Calculated properties

ReNbW2S8, two-dimensional (2D) nanosheet; DFT-PBE (remark: doubtful: it includes the strain energy of another functional's geometry); energy of mixing from WReS4 and WNbS4 as such sheets: -126.0 meV/atom
RuCo3Si4 (R3); DFT (LDA); density of states within about 0.4 eV of the Fermi level: 0.554 states/eV per atom; spin polarisation near the Fermi level: -12.11 %; largest spin moment on one atom: 0.155 μB
ordered GeAs0.5P0.5 (Cm); PBE0@PBE; computed smallest direct gap: 1.239 eV
Bi2Mg2Ca (P-3m1); HSE06@PBE; computed band gap: 1.2 eV
(11-20)-oriented AlLiPI surface (R3m), thickness t = 4.2 Å; DFT (LDA) (remark: doubtful: the cells may differ in a second way, such as a distortion that only some of them made, so their differences needn't come from the stated change); ionization energy: 5.5 eV
MoTaCN (R3m), B_C, substituted fraction x = 1/7; DFT-PBEsol; lattice constant a: 3.107 Å; lattice constant c: 15.33 Å; mean distance from the doped site to its 6 nearest neighbours: 2.202 Å; change in volume per atom: 0.334 %
HfSSe (P21/m), two-dimensional (2D) nanosheet, 3L; optB88-vdW; hole mass (harmonic mean over directions): 0.209 m_e
(110)-oriented ordered Ba0.5Sr0.5FCl surface (Imma), thickness t = 4.3 Å; DFT-PBE; mean distance to the nearest neighbour: 2.616 Å; distance between the film's outermost nuclei: 3.251 Å; shortest distance between two atoms: 2.425 Å
ScGaAlN3 (P3m1); HSE03; computed band gap: 3.5 eV
ordered BaZr0.5Ti0.5O3 (Fm-3m); DFT-PBE; highest zone-centre vibration of the computed cell: 739.5 cm⁻¹
ZrAs2 (Pnma), P substituting for As (7-fold site), 1 in 16; DFT-PBE; lattice constant a: 6.832 Å; lattice constant b: 3.707 Å; lattice constant c: 9.119 Å; mean distance from the doped site to its 7 nearest neighbours: 2.849 Å; change in volume per atom: -0.729 %
BaClBr (P4/nmm); rev-vdW-DF2; computed band gap: 4.3 eV
Zr3CN (R3c), F_C, substituted fraction x = 1/6; DFT-PBE; substitution energy: -2.3 eV
vacancy-ordered double perovskite cesium chlorostannate; DFT-PBEsol; computed smallest direct gap: 2.583 eV; vs observed: band gap 3.9 eV (vacancy-ordered double perovskite)
HgNiRb3KO4 (Amm2); DFT-PBE (remark: doubtful); hole mass (harmonic mean over directions): 3.235 m_e
Mn2FeNi (P4/mmm); DFT-PBEsol; bulk modulus: 191 GPa
ordered Ga0.25Al0.75N (P-42m), Sn_Ga, doped at 1 in 4, biaxially strained by -3% in the (001) plane; DFT-PBEsol; lattice constant a: 4.275 Å; lattice constant c: 4.607 Å; mean distance from the doped site to its 4 nearest neighbours: 2.046 Å; change in volume per atom: 1.396 %
bcc Fe (Im-3m), (111) surface, 7.3 Å film; DFT-PBE (remark: doubtful); density of states within about 0.2 eV of the Fermi level: 1.173 states/eV per atom
ordered In0.5Ga0.5AlO3 (R3), V_In^{×}, supercell size: 40 atoms; DFT-PBEsol; net spin moment of the cell: 2.999 μB; largest spin moment on one atom: 0.390 μB
AlIn3P4 (P-43m), neutral In vacancy, 32-atom cell, from the pure elements; SevenNet-l3i5+D3(BJ) (machine-learned potential); defect formation energy: 3.3 eV
(001)-oriented pyrite-type iron diselenide surface, thickness t = 5.7 Å; DFT-PBE (remark: doubtful: it includes the strain energy of another functional's geometry); surface energy: 1.0 J/m2
aluminium antimonide (AlSb), Al_Sb^{×}, supercell size: 32 atoms; DFT-PBEsol (remark: doubtful); net spin moment of the cell: 0.211 μB; largest spin moment on one atom: 0.013 μB
W2MoN3 (R32); DFT-PBE; density of states within about 0.4 eV of the Fermi level: 0.552 states/eV per atom; shear modulus (Hill average): 168.8 GPa; Young's modulus (Hill average): 438.8 GPa; elastic constant C11: 626.5 GPa; elastic constant C12: 181.2 GPa; elastic constant C13: 248.1 GPa
NbSiC2, slab model of the (11-20) surface, about 8 Å thick, with tantalum in place of the outermost niobium; optB88-vdW; computed band gap: 0.0 eV